Computed values

crystal; space group; system; functional; result
SnInRh2 (100); I4/mmm, tetragonal; 4.4 Å thin film; rev-vdW-DF2; average DOS within approximately ±0.2 eV of the Fermi level 0.927 states/eV per atom
AgYCa2; P4mm, tetragonal; -; r²SCAN+SOC; "average DOS within approximately ±0.2 eV of the Fermi level 0.976 states/eV per atom; ⟨vF⟩ 2.895 10⁵ m/s"
CuPtZr4 (100); I422, tetragonal; 10.0 Å thin film; PBEsol; average DOS within approximately ±0.2 eV of the Fermi level 1.145 states/eV per atom
AuNiTaTi; P4mm, tetragonal; -; r²SCAN+rVV10; "average DOS within approximately ±0.2 eV of the Fermi level 0.467 states/eV per atom; ⟨vF⟩ 4.604 10⁵ m/s"
GaTi6N; R-3, rhombohedral; -; mBEEF; average DOS within approximately ±0.2 eV of the Fermi level 0.837 states/eV per atom
AlAu2Zr (110); Fm-3m, cubic; 9.3 Å thin film; LDA; average DOS within approximately ±0.2 eV of the Fermi level 0.671 states/eV per atom
AgRuSrP; P4/nmm, tetragonal; -; PBEsol; average DOS within approximately ±0.2 eV of the Fermi level 0.484 states/eV per atom
AlPd5Mg2 (100); Pbam, orthorhombic; 10.8 Å thin film; PBEsol; average DOS within approximately ±0.2 eV of the Fermi level 0.324 states/eV per atom
Au2Ni (001); C2/m, monoclinic; 6.7 Å thin film; PBEsol; "average DOS within approximately ±0.2 eV of the Fermi level 1.009 states/eV per atom; spin polarization around the Fermi energy -48.01 %; highest spin moment of any atom 0.367 μB"
Ni5Si; -; (010) film, about 11 Å thick, with Cu for the outermost Ni; HSE12s; average DOS within approximately ±0.2 eV of the Fermi level 0.468 states/eV per atom
NiPdCaP2; -; (100) surface slab, slab thickness of about 8 Å; WC; average DOS within approximately ±0.2 eV of the Fermi level 0.410 states/eV per atom
PdIr2Fe (11-20); R3m, rhombohedral; 5.4 Å thin film; r²SCAN; "average DOS within approximately ±0.2 eV of the Fermi level 0.951 states/eV per atom; spin polarization around the Fermi energy 9.10 %; highest spin moment of any atom 3.261 μB"